The Ca(Ga)-Hᵢ complex in beta-gallium sesquioxide (C2/m) (charge 0, on the Ga site with 6 O at 1.94 to 2.07 Å, atom: O with 1 H at 1.01 Å, 2 Ga at 1.90 to 2.07 Å and 1 Ca at 2.32 Å, 1.0 Å from the defect) was studied in r2SCAN meta-GGA, where its QTAIM atomic charge of O in the ground state equals -1.36 e and its O Bader charge variation ΔQ with respect to the perfect lattice equals -0.06 e. Within r2SCAN meta-GGA, the Ge(Y)-V(O) complex in C-type yttrium sesquioxide (q = +3, 6-fold coordinated Y site, host Y–O bond lengths 2.25–2.33 Å) is found to have a Bader atomic charge at a single O site (distance to defect centre: 1.7 Å) of -1.40 e, a Bader atomic charge at a single O site (distance to defect centre: 1.8 Å) of -1.39 e, a Bader atomic charge at a single O site (distance to defect centre: 1.9 Å) of -1.41 e, an Y Bader charge averaged over 3 atoms located 2.9 Å from the center of the defect of 2.17 e, a Bader atomic charge at a single O site (distance to defect centre: 3.0 Å) of -1.39 e and a Bader atomic charge at a single O site (distance to defect centre: 3.2 Å) of -1.43 e. A surface O atom (bonded to Si, and to N of the adsorbate; 1.1 Å below the adsorbate-free surface's top heavy atom) beside adsorbed atomic N on amorphous SiO2 with 4.1 OH per nm² (coverage 0.69 per nm²) was studied in r²SCAN on r²SCAN+rVV10 geometries (remark: one small patch, and a learned potential made the glass; the surface is metastable, as it has a lower form; a bond of the surface opens), where its Q_Bader of O (ground state) equals -0.94 e, its Bader atomic charge q(O) in the core-hole final state, hole charge counted equals -0.56 e, its local spin magnetic moment on O in the ground state equals 0.18 Bohr magnetons and its local spin moment of O in the presence of the core hole equals 0.05 Bohr magnetons. Within r2SCAN meta-GGA, the Ge(In)-Zn(In) complex in bixbyite diindium trioxide (net charge 0, on 6-fold In (In–O distance 2.18 Å) and 6-fold In (In–O distances 2.13 to 2.23 Å) sites) is found to have an O Bader charge averaged over 2 atoms located 3.5 Å from the center of the defect of -1.28 e, a Bader atomic charge at a single O site (distance to defect centre: 3.6 Å) of -1.28 e, a Bader atomic charge at a single In site (distance to defect centre: 3.9 Å) of 1.94 e, a Bader atomic charge at a single In site (distance to defect centre: 4.5 Å) of 1.93 e and a Bader atomic charge at a single O site (distance to defect centre: 5.6 Å) of -1.29 e. Within r²SCAN on r²SCAN+rVV10 geometries, an O atom (bonded to N) of intact adsorbed Co(CO)3(NO) on bare Ir(111) (coverage 0.98 per nm²) (remark: at best metastable, as a reacted form is lower; a charge-transfer final state, so the main line may lie higher) is found to have a Bader atomic charge q(O) in the core-hole final state, hole charge counted of -0.43 e and a Bader electrons gained by the adsorbate upon core-hole creation (overestimates the charge transfer) of 0.95. Within r²SCAN on r²SCAN+rVV10 geometries, a surface O atom (bonded to H and Al, and to Zr of the adsorbate; 0.1 Å below the adsorbate-free surface's top heavy atom) beside the adsorbed product of the step O-H* + ZrCp(NMe2)3 → O-Zr(C5H5)(NMe2)2* + HNMe2 on hydroxylated α-Al2O3(0001), with 5.1 terminal OH and 5.1 bridging OH per nm² (coverage 0.73 per nm²) (remark: the product may have lower forms) is found to have a Q_Bader of O (ground state) of -1.42 e and a Bader atomic charge q(O) in the core-hole final state, hole charge counted of -0.87 e. Within r²SCAN on r²SCAN+rVV10 geometries, an O atom (in C2H3O; bonded to C, and to 3 Ti of the surface) of reacted acetic acid (split into C2H3O (on Ti) and OH (on Ti)) on clean Ti(0001) surface (adsorbate coverage of 0.84 per nm²) (remark: other products may be lower) is found to have a Q_Bader of O (ground state) of -1.27 e, a Bader atomic charge q(O) in the core-hole final state, hole charge counted of -0.80 e and a Bader electrons gained by the adsorbate upon core-hole creation (overestimates the charge transfer) of 0.61. A surface O atom (bonded to 2 Hf, and to Hf of the adsorbate; level with the adsorbate-free surface's top heavy atom; one of 2 alike) beside intact adsorbed Hf(NMe2)4 on clean monoclinic HfO₂(001) surface (adsorbate coverage of 0.95 per nm²) was studied in r²SCAN on r²SCAN+rVV10 geometries (remark: the surface is metastable, as it has a lower form; partly dissociated, with a bond stretched by over 18%; includes a rearrangement of the slab), where its Q_Bader of O (ground state) equals -1.32 e and its Bader atomic charge q(O) in the core-hole final state, hole charge counted equals -0.79 e. Within r²SCAN on r²SCAN+rVV10 geometries, a surface O atom (bonded to 3 Zr, and to Si of the adsorbate; 0.9 Å below the adsorbate-free surface's top heavy atom) beside intact adsorbed SiF4 on hydroxylated monoclinic ZrO₂(-111) surface (4.5 bridging OH/nm²) (adsorbate coverage of 0.75 per nm²) (remark: a bond of the surface opens) is found to have a Q_Bader of O (ground state) of -1.46 e and a Bader atomic charge q(O) in the core-hole final state, hole charge counted of -0.88 e. A surface O atom (bonded to 2 H and 2 La; donating 2 H bonds to O; 0.3 Å above the adsorbate-free surface's top heavy atom) beside reacted HBr (split into Br (on La) and H (on O)) on hydroxylated hexagonal La₂O₃(0001) with a surface OH concentration of 10.0 × 10¹⁴ cm⁻² (adsorbate coverage of 0.83 per nm²) was studied in r²SCAN on r²SCAN+rVV10 geometries (remark: one of several forms of this termination; the surface is metastable, as it has a lower form; other products may be lower; a little less sure, as it converged slowly), where its Bader atomic charge q(O) in the core-hole final state, hole charge counted equals -0.86 e. An O atom (bonded to 2 Si of the surface) of adsorbed atomic O on (100)-oriented Si₀.₅Ge₀.₅ in the 2×1 dimer reconstruction with one chemisorbed Cl at every dimer atom (adsorbate coverage of 0.82 per nm²) was studied in r²SCAN on r²SCAN+rVV10 geometries (remark: one random arrangement of the alloy; a bond of the surface opens), where its Q_Bader of O (ground state) equals -1.64 e, its Bader atomic charge q(O) in the core-hole final state, hole charge counted equals -0.97 e and its Bader electrons gained by the adsorbate upon core-hole creation (overestimates the charge transfer) equals 0.34. An O atom (in C4CrO4; bonded to C, and to Rh of the surface; one of 2 alike) of reacted Cr(CO)6 (split into C4CrO4 (on Rh) and 2 × CO (on Rh)) on bare Rh(111) (coverage 1.01 per nm²) was studied in r²SCAN on r²SCAN+rVV10 geometries (remark: other products may be lower), where its Q_Bader of O (ground state) equals -1.13 e, its Bader atomic charge q(O) in the core-hole final state, hole charge counted equals -0.76 e, its Bader electrons gained by the adsorbate upon core-hole creation (overestimates the charge transfer) equals 0.89 and its range of initial-state O 1s core-level shifts among like atoms (max − min) equals 0.06 eV. Within r²SCAN on r²SCAN+rVV10 geometries, an O atom (bonded to C, and to Ru of the surface; one of 2 alike) of intact adsorbed Co(CO)3(NO) on clean Ru(0001) surface (adsorbate coverage of 0.99 per nm²) (remark: partly dissociated, with a bond stretched by over 18%) is found to have a Q_Bader of O (ground state) of -1.13 e, a Bader atomic charge q(O) in the core-hole final state, hole charge counted of -0.76 e and a Bader electrons gained by the adsorbate upon core-hole creation (overestimates the charge transfer) of 0.86. Within r²SCAN on r²SCAN+rVV10 geometries, an O atom (bonded to C and Ti, and to Mo of the surface; one of 4 alike) of intact adsorbed Ti(OMe)4 on clean Mo(110) surface (adsorbate coverage of 0.89 per nm²) is found to have a Q_Bader of O (ground state) of -1.21 e, a Bader atomic charge q(O) in the core-hole final state, hole charge counted of -0.76 e, a Bader electrons gained by the adsorbate upon core-hole creation (overestimates the charge transfer) of 0.61 and a range of initial-state O 1s core-level shifts among like atoms (max − min) of 0.08 eV. Within r2SCAN meta-GGA, a vanadium-on-Ti substitution in rutile (titanium(IV) oxide) (net charge +1 e) is found to have an O Bader charge averaged over 3 atoms located 1.8 Å from the center of the defect of -1.06 e, an O Bader charge averaged over 2 atoms located 2.0 Å from the center of the defect of -1.14 e, a Bader atomic charge at a single O site (distance to defect centre: 2.1 Å) of -1.13 e, a Ti Bader charge averaged over 2 atoms located 3.0 Å from the center of the defect of 2.33 e, a Bader atomic charge at a single O site (distance to defect centre: 3.3 Å) of -1.17 e and a Bader atomic charge at a single O site (distance to defect centre: 3.4 Å) of -1.16 e. Within r2SCAN meta-GGA, the Au(Mg) defect in B1 magnesium monoxide (charge -1, atom: O with 5 Mg at 1.93 to 2.11 Å and 1 Au at 2.35 Å, 2.3 Å from the defect) is found to have a QTAIM atomic charge of O in the ground state of -1.56 e and an O Bader charge variation ΔQ with respect to the perfect lattice of 0.11 e.